DFT results

| Compound | Space group | System | Method | Remark | Result | experimental value |
|---|---|---|---|---|---|---|
| reactant complex of the gas-phase reaction HF + Si(NH2)3 → H + SiF(NH2)3 | - | doublet; second reactant: a molecular model of a K centre, which is a threefold Si with an unpaired electron; surface modeled: silicon nitride | ωB97X-D3(BJ) | - | relative entropy at 298 K and 1 bar (vs. separated reactants) -122.5 J/(mol K); H–N distance for the extra bond between the two reactants 1.65 Å; H-N Mayer bond order (extra bond between the reactants) 0.17; Hirshfeld fragment charge (first reactant) -0.15 e; fragment spin population of reactant 1 0.01 | - |
| free-standing (010) slab of monoclinic (P21/c) ZrO2 with 6 cation layers | - | HF coverage of 1 per 27 Å² on each side | r2SCAN+rVV10 | not checked against measurements | E_surf (mean of both faces, relative to the crystal and free HF at 0 K) 0.4 J m⁻²; total energy referenced to the bulk monoclinic (P21/c) crystal and isolated HF molecules at T = 0 K 119.7 meV per cation; reaction energy per HF taken up by the bare film (negative if exothermic) -1.961 eV | - |
| homoepitaxial Al adatom on Al(111) under 1.5% biaxial tensile strain | - | - | r2SCAN+rVV10 | not checked against measurements | adatom migration barrier for hopping in the most favorable direction 0.055 eV | - |
| amorphous In-Zn oxide (In:Zn = 1:5) | - | O atom (bonded to 1 In and 3 Zn; 3.57 Å from the defect) at an O vacancy holding two H (charge 0; as two H on metals; the missing O was bonded to 1 In and 3 Zn; nearest metals Zn at 2.0 Å, Zn at 2.1 Å, In at 2.4 Å, Zn at 2.6 Å and Zn at 2.6 Å) | HSE06 on r2SCAN geometries | such values missed their lab check; a learned potential made the glass | ¹⁷O NMR quadrupolar coupling parameter C_Q -2.97 MHz | - |
| bare Cu(111) | - | reaction [C2H5S]* + HfCl4 → Cl* + [C2H5S]HfCl3 at a full inhibitor layer of ethanethiol (bound by EtSH → C2H5S* + ½ H2; 6.1 per nm²), 1.48 nm² cell | rev-vdW-DF2//r2SCAN+rVV10 | not checked against measurements | reaction energy with the products still adsorbed, referenced to the separated reactants 0.98 eV | - |
| Si3Ge (P-4m2) with As on 2.08% of the Si sites (7.5×10²⁰ cm⁻³) | - | ordered alloy, periodic array of neutral dopants, site beside 2 Si and 2 Ge, at the undoped r2SCAN lattice, site symmetry mm2, no spin-orbit coupling | r2SCAN | not checked against measurements; another form is close in energy, and other methods may prefer it | ΔE_VBM (doped minus undoped, host cores aligned) -0.053 eV; Bloch character retained by the valence band edge 99 %; As character at the top of the valence band 1.6 %; CBM energy of the doped crystal relative to the pristine CBM, after alignment at the host cores -0.038 eV; unfolded weight at the conduction band edge Ec 99 %; As share of the CB edge 1.9 % | - |
| isolated Si adatom on Ru(0001) | - | - | r2SCAN+rVV10 | not checked against measurements | Eb of the adatom relative to the free atom (negative = bound) -5.896 eV | - |
| unsupported 6-cation-layer slab model of the rutile (P42/mnm) TiO2 (101) surface | - | 2×1 in-plane cell, uptake of 1 NH3 per face per 50 Å² | r2SCAN+rVV10 | the same calculation in HSE06 missed its lab check; sensitive to the arrangement of H; the k-mesh can miss a band edge | average bulk-referenced IP of the two surfaces 5.60 eV | - |
| borophosphosilicate glass (BPSG) with 3 B and 2 P atoms per 14 Si atoms (Si28B6P4O75 cell) | - | reaction B-O + H2 → B-H + H-O of one molecule with one B-O bond, at one 1.36 Å bond picked for a low product, with the attacked B bonded to 3 O, and the leaving O to 1 B and 1 Si at an angle of 149° to the bond, with the molecule beside it, before it reacts | r2SCAN+rVV10 | the glass is a bond-switching model | leaving-group distance d(B–O_lg) at the attacked B 1.37 Å; B–H distance (attacked atom to the molecule's attacking atom) 3.18 Å; distance d(H–H) between the molecule's attacking atom and the atom being transferred 0.75 Å; internuclear distance r from the migrating H to the leaving-group O 4.22 Å | - |
| AlMeCl2 adsorbed on β-Si3N4(0001) with 6.0 NH2 and 6.0 NH per nm² | - | intact molecule, surface coverage 0.67 nm^-2 | r2SCAN+rVV10 | - | slab deformation energy 0.55 eV; ΔE_def of the adsorbate 0.54 eV; interaction term of the adsorption energy, with adsorbate and surface in their deformed geometries -3.17 eV; non-local van der Waals contribution to the adsorption energy -0.32 eV | - |
| Al(MeCp) adsorbed on Al/Sc-terminated Al3Sc(111) | - | - | RPBE//rev-vdW-DF2 | the same calculation in rev-vdW-DF2 missed its lab check | adsorption energy E_ads (negative = bound) -1.23 eV; E_form (ref. Al(s), CH4(g), H2(g)) 6.67 eV | - |
| AlH2Br_ads on molybdenum (110) | - | - | detailed balance with unit sticking on RPBE//rev-vdW-DF2 | the same calculation in rev-vdW-DF2 missed its lab check on binding energies; some starts fell apart, so it may be short-lived | desorption rate constant at 200 °C, log10(k/s⁻¹) -10.1; desorption rate constant at 300 °C, log10(k/s⁻¹) -5.4; desorption rate constant at 400 °C, log10(k/s⁻¹) -2.2 | - |
| scission of surface-bound Ir(C2H5)(CO)3 into surface-bound Ir(CO)3 and C2H5 on Ir(111) | - | - | r2SCAN+rVV10//rev-vdW-DF2 | this method puts whole depositions too far uphill; a ligand is bound by another atom than usual | ΔE_rxn (species adsorbed separately) 0.11 eV | - |
| elementary step Al(CH3)F2* → AlF2* + CH3* on NiAl(110) with mixed Al/Ni termination | - | - | rev-vdW-DF2 | this method missed its lab check | energy barrier for the surface reaction from the adsorbed initial state 0.87 eV; apparent activation energy relative to the gas-phase reactant -0.87 eV | - |
| hcp Mg | P63/mmc | - | r2SCAN | - | a-axis length 3.1799 Å; c 5.1563 Å | a = 3.21, c = 5.21 Å (hcp, 298 K) |
| the gas-phase dissociative electron attachment e⁻ + YCl2(OEt) → YCl2⁻ + OEt | - | - | PBE0-D3(BJ)//ωB97X-D3(BJ) | not checked against measurements; a structure keeps a stray imaginary mode | thermodynamic energy threshold E_thr at 0 K 3.47 eV | - |